First-principles data

We ran r2SCAN+rVV10 on triclinic C<sub>11</sub>H<sub>9</sub>Cl<sub>2</sub>NO<sub>2</sub> in P-1 and found that its valence-band separation E<sub>v1</sub> − E<sub>v2</sub> is 0.01 eV.